First-principles data

Ag3 Ga1 Pd12 (space group P4/mmm), Pt_{Ag} (site 1 of 2), sublattice concentration 1/6 by DFT-PBEsol -> DOS near E_F (about ±0.4 eV) 1.074 states/eV per atom